magnesium diphosphate (Mg2P2O7) (C2/m, No. 12), using the Mg2As2O7 cell parameters by LDA => electron effective mass m* 0.44 m_e
defect chalcopyrite mercury gallium sulfide by PBE => electron effective mass m* 0.19 m_e
CaAs2O6 (P-31m) by r2SCAN => electron effective mass m* 0.47 m_e
lead(II) selenide (PbSe), freestanding sheet, isotropic in-plane strain of +1% by PBEsol => electron effective mass m* 0.12 m_e
ordered In0.25Ga0.75N (P3m1, No. 156), using the InAl3N4 cell parameters by r2SCAN => electron effective mass m* 0.17 m_e
trigonal Se (P3121), +2% uniaxial strain along [11-20], other dimensions held by PBE+D3+SOC (remark: doubtful: it relaxed to a cell whose proportions differ from the given one's by over 8%) => electron effective mass m* 0.08 m_e
Cd4HgZnS6 (Cm, No. 8), at 4 gigapascals by GLLB-SC => electron effective mass m* 0.16 m_e
KScHf2O6 (Amm2, No. 38), at 2.5 gigapascals by AM05 (remark: doubtful) => electron effective mass m* 2.45 m_e
KBe2BO3Cl2 (R32, No. 155) by PBE => electron effective mass m* 0.50 m_e
Na2TaNbO6 (R3) by PBE => electron effective mass m* 0.72 m_e
ilmenite zinc tin trioxide by RPBE => electron effective mass m* 0.20 m_e
Rb4MoS4 (P-43m, No. 215) by MS2 (remark: doubtful) => electron effective mass m* 1.48 m_e
Sr2BiTaO6 (Pmm2, No. 25) by vdW-DF-C09 => electron effective mass m* 2.27 m_e
BST 50/50 (BaSrTi2O6) (Pmm2, No. 25), at 3 gigapascals by PBE => electron effective mass m* 0.58 m_e
GeSi2N4 (Pm, No. 6), -3.6% (100) biaxial strain, out-of-plane dimension fixed by GFN1-xTB (tight binding) => electron effective mass m* 1.21 m_e
ordered MgS0.5Se0.5 (P4/mmm, No. 123), -0.75% uniaxial deformation along [110] by PBE => electron effective mass m* 0.31 m_e